With PBEsol on rescaled r2SCAN geometries, we obtain for sulfur in an interstitial position in cubic ScAl (Pm-3m, cubic) (1 bar S2 atmosphere, in the absence of compound formation) (remark: not checked against measurements; beyond the dilute limit, so only a formal value) a log10 of the solubility in S atoms per host atom (100 °C) of 10.9, a log10 of the solubility in S atoms per host atom (400 °C) of 3.8 and a log10 of the solubility in S atoms per host atom (800 °C) of 0.6.
Calculations on the S–vacancy complex in cubic Pt (Fm-3m, cubic) (exposed to S2 gas at 1 bar, equilibrium vacancy population, compound formation suppressed) with RPBE on rescaled r2SCAN geometries (remark: not checked against measurements; run without spin, though r2SCAN would give the crystal moments) yield a log10 of the solubility in S atoms per host atom (100 °C) of -13.6, a log10 of the solubility in S atoms per host atom (400 °C) of -9.2 and a log10 of the solubility in S atoms per host atom (800 °C) of -7.2.